otherwise clean AlN(10-10) surface, reaction Mg(C5H5)2(g) + NH2* → NH(MgC5H5)* + C5H6(g) (exchange with a surface group; the two bonds swap partners) at a surface Al atom, with an H-terminated N neighbour, 1.23 nm² supercell by RPBE//r2SCAN+rVV10 (remark: not checked against measurements) → ΔE_rxn from the separated reactants to the separated products 1.29 eV, E(adsorbed products) − E(separated reactants), before desorption 1.16 eV, E_des of the gaseous product 0.14 eV
a-GeO2, reaction Ge-O + NH3 → Ge-NH2 + H-O of one molecule with one Ge-O bond, single reaction site picked for a low TS: breaking bond 1.77 Å, first shell of attacked Ge 4 O, first shell of leaving O 2 Ge, angle at leaving atom 114° by r2SCAN on r2SCAN+rVV10 geometries (remark: the same calculation in r2SCAN+rVV10 missed its lab check on reaction energies; a learned potential made the glass) → reaction energy ΔE referenced to the isolated molecule and the bare glass, negative if favorable -0.47 eV
ALD surface step H2O* + Br* → HBr* + OH* on Mo(321) with 6.3 nm⁻² of preadsorbed Br, lateral cell area: 1.11 nm² by rev-vdW-DF2 (remark: not checked against measurements) → reaction energy with each species adsorbed separately 0.68 eV
the reaction Ir(C2H4)* → Ir* + C2H4* on Ir(100) by rev-vdW-DF2 (remark: this method puts whole depositions too far uphill) → reaction energy with each species adsorbed separately 0.26 eV
reaction Ru(dmbd)(CO)3* + O* → Ru(CH3C(CH2)C(CH2)CH2)(CO)3* + OH* on Ru(10-15), dmbd: 2,3-dimethylbutadiene by optB88-vdW//rev-vdW-DF2 (remark: this method puts whole depositions too far uphill) → reaction energy with each species adsorbed separately 0.32 eV
NiI* → Ni* + I* on Al-terminated NiAl(100) by optB88-vdW//rev-vdW-DF2 (remark: this method puts whole depositions too far uphill) → reaction energy with each species adsorbed separately 0.09 eV
COH(ads) → CO(ads) + H(ads) on the Rh(100) surface by rev-vdW-DF2 (remark: not checked against measurements) → reaction energy with each species adsorbed separately -0.64 eV
the reaction CHCHC* → CHC* + CH* on Al-terminated D023-ZrAl3(110) by RPBE//rev-vdW-DF2 (remark: not checked against measurements) → reaction energy with each species adsorbed separately 0.64 eV
the reaction SiH3Cl* → SiH2Cl* + H* on Si-terminated PtSi(011) (axes b < a < c) precovered with 3.8 CH3 per nm², 1.58 nm² cell by optB88-vdW//rev-vdW-DF2 (remark: not checked against measurements) → reaction energy with each species adsorbed separately -1.22 eV
fluorinated beta-Ga2O3(010), 11.6 F/nm², ligand transfer F* + BCl3 → Cl* + BFCl2, which hands Cl to a top Ga atom (originally bonded to 3 F and 2 O), A = 1.37 nm² per surface cell by ωB97M-V//r2SCAN+rVV10 (remark: not checked against measurements; the ligand ends on another atom; the surface is metastable, as it has a lower form) → reaction energy from the strongest-bound state located to the separated products 0.95 eV
adsorbed HCN → adsorbed CH + adsorbed N on η2-CuAl(001) with Al/Cu termination, lattice axes labelled so that b < c < a by optB88-vdW//rev-vdW-DF2 (remark: not checked against measurements) → reaction energy with each species adsorbed separately -0.06 eV
*CHCHCHCHCHCH + *O → *CHCHCHCHCCH + *OH on W(110) by r2SCAN+rVV10//rev-vdW-DF2 (remark: not checked against measurements) → reaction energy with each species adsorbed separately 0.32 eV
CHNH* dissociation to CNH* + H* on the Ti5Si3(0001) surface exposing both Si and Ti by r2SCAN+rVV10//rev-vdW-DF2 (remark: not checked against measurements; run without spin, with rev-vdW-DF2's change with spin added; the program warned about an electronic state; an adsorbed atom has sunk below the surface) → reaction energy with each species adsorbed separately -0.93 eV
reaction cyclo[C(CH3)(SiH)CHCHCHCH]* → cyclo[C(CH3)(Si)CHCHCHCH]* + H* on Si-terminated HfSi(210) (axes b < c < a) by rev-vdW-DF2 (remark: not checked against measurements) → reaction energy with each species adsorbed separately 0.25 eV
α-phase Al2O3(0001) surface after hydroxylation, with an areal density of bridging OH of 15.3 nm⁻², reaction O-H* + O-WCl4* → (O)2WCl3* + HCl (later ligand exchange; following O-H* + WCl5 → O-WCl4* + HCl; the grafted W is bonded to one O of the surface), lateral cell area of 1.37 nm² by r2SCAN+rVV10 (remark: not checked against measurements) → reaction energy to separated products at the most favourable site found 0.18 eV
reaction AlH2(dmap)* → AlH(dmap)* + H* on Ni(111), dmap: 1-dimethylamino-2-propoxide by r2SCAN+rVV10//rev-vdW-DF2 (remark: this method puts whole depositions too far uphill) → reaction energy with each species adsorbed separately 0.36 eV